DFT results

clean Ni(111), ordered monolayer of the alcohol C10H5F17O (R-OH → RO* + ½ H2, R = 1H,1H,2H,2H-perfluorodecyl), Γ = 2.75 molecules nm⁻², 1/cell; r²SCAN+rVV10 on rev-vdW-DF2 geometries (remark: not checked against measurements; uncertain by about 0.2 μB); m$_{spin}$(coated FM slab) − m$_{spin}$(uncoated FM slab): -0.4 μB per molecule